Calculated properties

compound & system & method & remark & transition level above valence band of bixbyite In2O3 (+1/0) [eV] & transition level above valence band of bixbyite In2O3 (0/-1) [eV] \\
\hline
C_O + H near the a-Al$_2$O$_3$/bixbyite-In$_2$O$_3$(001) interface & 0.4 Å into the amorphous Al2O3 from interface 1 & hybrid DFT (HSE06) & one site in one model; a metastable level; this method missed its lab check & 2.26 & 2.19 \\